Computed values

At the DFT (r2SCAN) level, a (001) slab of W3Al2Si4 (space group C2) shows a WF of 4.32 eV.